First-principles data

NiPt3O8 [#164] by BEEF-vdW (remark: doubtful: it relaxed to a cell whose proportions differ from the given one's by over 8%) => volume 12.6 Å^3/atom
ScZrCo2 [#225] by PBEsol => volume 15.1 Å^3/atom